At the rev-vdW-DF2 level, a (112̄0)-oriented surface of Bi₂HgSn (R3̄m, #166) (8.8 Å thick film) shows a surface energy of 0.44 J/m².
At the HSE06 level, Hg₃Se₂Te (Cc, #9) shows a calculated gap between filled and empty levels of 0.061 eV.
According to PBEsol, a neutral H interstitial defect in Cd₂MgSe₄Zn (Pm, #6) (supercell size: 32 atoms) has a net spin moment of the cell of 0.926 μB and a largest spin moment on one atom of 0.130 μB.
According to PET-MAD-S 1.6 (machine-learned potential), AgF₅Fr (C2/m, #12) has a volume of 18.4 Å³ per atom.
At the r2SCAN level, IrLa₂NaO₆ (P2₁/c, #14) shows a lattice constant a of 5.588 Å, a lattice constant b of 5.925 Å and a lattice constant c of 9.693 Å.
According to MS2, a neutral Ca vacancy in CaO₄Pd₂ (I4₁/a, #88) (28-atom cell, chemical potentials of the pure elements) (remark: doubtful: it includes the strain energy of another functional's geometry) has a formation energy of 9.34 eV.
According to PBEsol, Bi2InS4Cl (C2/m) has a calculated band gap of 1.46 eV.
At the HSE06 level, CoSi₃Zr (Cmmm, #65) shows a density of states within about 0.2 eV of the Fermi level of 0.227 states/eV per atom.
At the PBEsol level, Pd substituting for Ag in Ba4AgZn (P4/mmm) (25% Pd) shows a density of states within about 0.4 eV of the Fermi level of 0.992 states/eV per atom.
According to PBEsol, a (101) film of Ga₁₀La₂Pd (approximately 13 Å thick, indexed in the ordered unit cell, with Al on the outermost Ga sites) has a work function of 4.09 eV.
At the PBEsol level, a (010)-oriented surface of Ca₂In (Pnma, #62) (5.3 Å thick film) shows a surface energy of 0.60 J/m².
At the HSE06 level, AgGa₄In₃S₈ (P4/m, #83) (remark: doubtful: it includes the strain energy of another functional's geometry) shows an energy of mixing from InGaS2 and AgGaS2 in the I4/mcm structure of 23.5 meV/atom.
According to PBEsol, FePt₁₂V₃ (P4/mmm, #123) has a formation energy of -0.39 eV per atom.
According to r2SCAN, As substituting for S (6-fold site) in BaScCuS3 (Cmcm) (1 in 18) has a substitution energy of 2.76 eV.
According to r2SCAN, a neutral V vacancy in Hf2VN3 (P-3m1) (24-atom cell) (remark: doubtful) has a mean outward shift of the defect site's first shell of neighbours of 0.088 Å and a largest shift of a host atom of 0.096 Å.
At the r2SCAN level, a neutral Ca interstitial in Sr4CaAl9 (R-3m) (28-atom cell, from the pure elements) shows a formation energy of 0.56 eV.